DFT (LDA) run on NaIO2F2 [Cmcm], Pb substituting for Na, 1 in 4 (remark: doubtful: it includes the strain energy of another functional's geometry) finished: ΔE_sub = 2.41 eV
r²SCAN+D3(BJ) run on TaMoS3Se [No. 156], iodine-on-sulfur substitution (site 1 of 3), 1/12 substitution finished: ΔE_sub = 0.52 eV
DFT (PBEsol) run on Sc2InGaO6 [R3], Zn substituting for Ga, 1 in 4 finished: ΔE_sub = 3.08 eV
DFT (PBEsol) run on TiO2 (titania) [No. 227], gallium-on-titanium substitution, 1/8 substitution (remark: doubtful: it includes the strain energy of another functional's geometry) finished: ΔE_sub = 6.46 eV
MACE-MPA-0 (machine-learned potential) run on ZnSnO3 [R3c], Sb substituting for Zn, 1 in 8 finished: ΔE_sub = 2.04 eV
MACE-MPA-0 (machine-learned potential) run on Mg2CdZnO4 [No. 123], nitrogen-on-oxygen substitution (next to 2 Cd and 4 Mg), 1/16 substitution finished: ΔE_sub = 4.47 eV
PET-OMAD-S (machine-learned potential) run on NbWSe2Te2 [P-6m2], Sb substituting for W, 1 in 4 (remark: doubtful: it includes the strain energy of another functional's geometry) finished: ΔE_sub = 2.54 eV
PET-OMat-S (machine-learned potential) run on PtPdTe2S2 [Pm], Br substituting for Te (3-fold site), 1 in 8 (remark: doubtful: it includes the strain energy of another functional's geometry) finished: ΔE_sub = 0.09 eV
DFT (PBEsol) run on zinc-blende gallium(III) nitride, arsenic-on-nitrogen substitution, 1/27 substitution (remark: doubtful: it includes the strain energy of another functional's geometry) finished: ΔE_sub = 3.08 eV
MACE-MPA-0 (machine-learned potential) run on ordered Ta0.75Nb0.25N [No. 25], molybdenum-on-tantalum substitution (site 2 of 3), 1/12 substitution finished: ΔE_sub = 1.63 eV
DFT (PBE) run on ordered Sn0.5Si0.5C [No. 160], aluminum-on-silicon substitution, 1/7 substitution finished: ΔE_sub = 0.57 eV
PET-OMat-S+D3(BJ) (machine-learned potential) run on ordered CdS0.2Te0.8 [No. 8], bismuth-on-tellurium substitution (site 1 of 4), 1/12 substitution finished: ΔE_sub = 1.78 eV